Calculated properties

rhombohedral ordered ZnGa0.5In1.5O4 (space group R-3m), biaxial ε∥ = +2.4%, (0001) plane | GGA-PBEsol | volume 12.4 Å³/atom
orthorhombic ordered Ta1.5Nb0.5O5 (space group Amm2), biaxial ε∥ = +1.6%, (001) plane | GGA-PBEsol | energy relative to the unstrained cell 4.136 meV/atom | mean in-plane stress, positive in tension 2.605 GPa
TlI, sheet, +1% biaxial strain in its plane | GGA-PBEsol | lowest optical phonon at the zone centre (negative if imaginary) 20.54 cm⁻¹
tetragonal Fe3Co2Pt (space group P4/mmm), biaxial ε∥ = -1.5%, (001) plane | GGA-PBEsol | net moment 1.91 μB/atom